DFT results

Calculations on In$_2$Sb$_2$TeS$_5$ [Cm] with rVV10 yield an electron band mass of 0.35 m_e.
With rVV10+SOC, we obtain for PuBr3 [Cmcm] a max. atomic spin moment m$_s$ of 4.731 μB and a maximum absolute local orbital moment of 2.938 μB.
Calculations on a neutral iridium interstitial in CaTi$_2$Ir$_3$ [P4/mmm] (54-atom cell) with DFT-PBEsol (remark: doubtful) yield a density of states within about 0.4 eV of the Fermi energy of 0.574 states/eV per atom.
Calculations on MgSbSe$_3$ [R$\bar{3}$] with CAM-B3LYP yield a median photon energy hν for optical transitions of 8.147 eV.
With r²SCAN+D3(BJ)-ATM, we obtain for a neutral Zr vacancy in a sheet of ZrTiI4 (36-atom cell) a cell spin magnetic moment of 2 μB and a max. atomic spin moment m$_s$ of 1.109 μB.
Calculations on Pb substituting for Al (site 2 of 3) in Ti2CuAl3 [P3m1] (8.33% Pb) with r²SCAN-L yield a density of states within about 0.4 eV of the Fermi energy of 0.749 states/eV per atom.
With r²SCAN+rVV10, we obtain for a tin-for-bismuth substitution in Cs$_2$LiBi [Cmcm] (1 in 8) a substitution energy of 1.54 eV.
Calculations on a (010)-oriented surface of ordered NiGe$_{0.5}$Si$_{0.5}$ [Pmc2$_1$] (16.9 Å film) with DFT (LDA) yield a WF of 4.40 eV.
Calculations on an antimony-for-tantalum substitution (site 1 of 2) in Ta$_3$PbS$_6$ [P6$_3$/mcm] (1 in 12) with r²SCAN+rVV10+SOC yield a density of states within about 0.4 eV of the Fermi energy of 0.300 states/eV per atom.
Calculations on Mg$_3$Y$_3$Ir$_2$Au [P$\bar{6}$2m] with DFT-PBEsol yield an elastic stiffness c33 of 121.2 GPa, an elastic stiffness c44 of 40.94 GPa, a ν (Hill average) of 0.344, a longitudinal acoustic velocity (polycrystalline average) of 4.059 km s⁻¹, a transverse wave speed c$_T$ in a polycrystalline solid of 1.980 km s⁻¹ and an elastic-constant Debye temperature T$_D$ of 241.6 K.
Calculations on an ultrathin sheet of Co$_2$AsTe$_2$ [P6$_3$/mmc] (3 layers) with HSE03 yield a density of states within about 0.2 eV of the Fermi energy of 0.202 states/eV per atom.
With PET-OMat-S (machine-learned potential), we obtain for an aluminum-for-tin substitution (site 3 of 3) in Bi$_2$Sn$_3$As$_6$ [Cm] (1 in 9) a substitution energy of 0.09 eV.
Calculations on an yttrium-for-zirconium substitution (14-fold site) in Zr$_3$Pt$_5$ [P4/mmm] (1 in 12) with DFT-PBEsol (remark: doubtful) yield a substitution energy of 0.22 eV.
With PBEsol+DMFT, we obtain for ordered Cr$_3$Sn$_{0.5}$Si$_{0.5}$ [Pm$\bar{3}$] a computed band gap of 0.00 eV.
Calculations on Ag2CO3 [P21/m] with DFT-HSE06 (remark: doubtful: it includes the strain energy of another functional's geometry) yield an E$_f$ of -0.81 eV/atom. Measurements on it find a formation enthalpy of -505.6 kJ/mol, or -0.87343 eV/atom (298 K).
With N12-SX, we obtain for a potassium-for-strontium substitution in cubic perovskite SrFeO$_3$ (1 in 8) a max. atomic spin moment m$_s$ of 3.025 μB.